First-principles data

- Cu2NiO3 (Pmmn): HSE06 hybrid DFT (remark: not the ground state) net spin moment 0.67 μ_B/atom